Calculated properties

compound & symmetry & method & shear modulus [GPa] & Young's modulus [GPa] & Poisson ratio & density [g/cm³] & hydrostatic bulk modulus [GPa] & universal anisotropy index \\
\hline
Mn2InO5 & Pbam & r2SCAN+U & 61.7 & 164 & 0.33 & 5.89 & 140 & 1.9 \\
monoclinic HgSn$_{3}$SbAs & P2$_{1}$/m & r2SCAN+rVV10 & 20.6 & 54.8 & 0.33 & 7.90 & 53.8 & 3.0 \\
monoclinic Ba$_{3}$Sn$_{2}$P$_{4}$ & P2$_{1}$/c & r2SCAN+rVV10 & 25.4 & 63.8 & 0.25 & 4.63 & 42.8 & 0.96 \\
triclinic C$_{20}$H$_{6}$F$_{10}$N$_{2}$ & P$\bar{1}$ & r2SCAN+rVV10 & 6.6 & 17.5 & 0.32 & 1.94 & 14.2 & 9.7 \\
cubic AgAlCr$_{4}$S$_{8}$ & F$\bar{4}$3m & DFT (r2SCAN) & 37.7 & 99.5 & 0.32 & 3.88 & 92.2 & 0.13 \\
Y4AuGa12 & Im-3m & DFT (r2SCAN) & 50.8 & 127 & 0.25 & 7.19 & 83.8 & 0.06 \\
cubic Ho$_{4}$PdGa$_{12}$ & Im$\bar{3}$m & DFT (r2SCAN) & 60.4 & 148 & 0.22 & 8.57 & 89.1 & 0.01 \\
rhombohedral NbMo$_{2}$Se$_{2}$S$_{4}$ & R3m & r2SCAN+rVV10 & 33.2 & 82.7 & 0.24 & 5.44 & 39.9 & 5.0 \\
tetragonal CaY$_{2}$Pd$_{2}$ & P4/mbm & DFT (r2SCAN) & 15.7 & 43.6 & 0.39 & 5.87 & 66.9 & 0.62 \\
orthorhombic Ta$_{2}$VRh & Ama2 & DFT (r2SCAN) & 113 & 292 & 0.29 & 13.5 & 234 & 0.51 \\
trigonal LaRhSe & P3m1 & DFT (r2SCAN) & 31.8 & 86.8 & 0.37 & 8.24 & 105 & 1.4 \\
rhombohedral La$_{2}$ScNi$_{9}$ & R$\bar{3}$m & DFT (r2SCAN) & 46.5 & 125 & 0.34 & 8.19 & 131 & 0.16 \\